First-principles data

Within hybrid DFT (HSE06), CaCu4P2 (space group R-3m) is found to have a density of 5.62 g/cm³ and an energy above competing phases of 23 meV/atom.